Calculated properties

HfWTe8 in P422, (100) surface, 13.0 Å film by PBE -> mean density of states in a window of roughly ±0.2 eV centred on E_F 0.566 states/eV per atom